Simulation summary

Crystal; Case; Method; Remark; Result
aqueous reaction Si(NH2)2(OH)-NH2 + HF2⁻ (Si–N scission, SiN_x cluster model); microsolvated by 3 extra waters, 1 mol/L etchant, associative route, not the most favorable path found; ωB97M-V/C-PCM//B3LYP-D4; "this method missed its lab check; ωB97M-V's Si-N barriers are far below those from measured etch rates"; maximum Gibbs energy rise from the reactants or any minimum to a later transition state at 25 °C 46.0 kJ mol⁻¹
the aqueous cleavage of the Si-Si bond of SiH2(OH)-SiF3 (a cluster model of silicon) by F⁻; 3 further explicit waters, etchant at 1 mol/L, associative path; LC-ωPBE-D3(BJ)/SMD//B3LYP-D4; this method missed its lab check; "maximum Gibbs energy rise from the reactants or any minimum to a later transition state at 25 °C 36.3 kJ mol⁻¹; lg(k/s⁻¹) per bond from Eyring theory at 25 °C and c(etchant) = 1 mol/L 6.4"
Si–O bond cleavage in Si(OH)2F-OSiH3 (SiO2 cluster model) by HF with H3PO4 in aqueous solution; 3 more waters included explicitly, 1 mol dm⁻³ etchant with its components already associated, proceeds associatively; LC-ωPBE-D3(BJ)/SMD//B3LYP-D4; this method missed its lab check; "maximum Gibbs energy rise from the reactants or any minimum to a later transition state at 25 °C 48.1 kJ mol⁻¹; log10 of the Eyring rate constant per bond (s⁻¹) at 25 °C and 1 M preassociated etchant 4.4"
the aqueous cleavage of the Si-Si bond of SiH(SiH3)(OH)-SiH3 (a cluster model of silicon) by water (helped by H3PO4); 3 further explicit waters, etchant at 1 mol/L, an alternative to the lowest path found, direct path with no adduct; ωB97M-V/SMD//B3LYP-D4; this method missed its lab check; maximum Gibbs energy rise from the reactants or any minimum to a later transition state at 25 °C 110.3 kJ mol⁻¹
aqueous cleavage of the Si-O bond of SiF2-O in the ring SiF2O(SiH2O) (a cluster model of strained SiO2) by water; 3 additional explicit water molecules, pure water, associative mechanism; r²SCAN-D4/SMD//B3LYP-D4; "this method missed its lab check; rough, as its top isn't a saddle"; "maximum Gibbs energy rise from the reactants or any minimum to a later transition state at 25 °C 23.0 kJ mol⁻¹; log10 of the pseudo-first-order Eyring rate constant per bond in s⁻¹ at 25 °C in pure water 8.8"
In–O bond rupture by aqueous HF attack on indium silicate modeled as the [In(OH)3–OSi(OH)3]⁻ cluster; with 3 extra explicit water molecules and 1 M etchant, route where the new group first attaches to the metal; r²SCAN-D4/SMD//B3LYP-D4; "this method missed its lab check; the metal has fewer neighbors than in many solids, so may react far more easily than its film; the metal may hold too few waters; ωB97M-V's barriers on metals are below measured ones; forms with a further bridge, which can be much lower, were left out"; "maximum Gibbs energy rise from the reactants or any minimum to a later transition state at 25 °C 33.5 kJ mol⁻¹; lg(k/s⁻¹) per bond from Eyring theory at 25 °C and c(etchant) = 1 mol/L 6.9"
HF2⁻-mediated Si–O bond scission in the SiO2 model cluster Si(OH)3-OSi(OH)3 in water; associative pathway, 2 additional explicit waters, etchant concentration 1 mol/L; LC-ωPBE-D3(BJ)/SMD//B3LYP-D4; this method missed its lab check; "maximum Gibbs energy rise from the reactants or any minimum to a later transition state at 25 °C 44.9 kJ mol⁻¹; lg(k/s⁻¹) per bond from Eyring theory at 25 °C and c(etchant) = 1 mol/L 4.9"
Si–O bond cleavage by HF in the low-k organosilicate cluster model Si(OSiH3)(CH3)2-OSiH3 in aqueous solution; associative pathway, 3 additional explicit waters, etchant concentration 1 mol/L; PBE0-D3(BJ)/SMD//B3LYP-D4; this method missed its lab check; "maximum Gibbs energy rise from the reactants or any minimum to a later transition state at 25 °C 90.3 kJ mol⁻¹; lg(k/s⁻¹) per bond from Eyring theory at 25 °C and c(etchant) = 1 mol/L -3.0"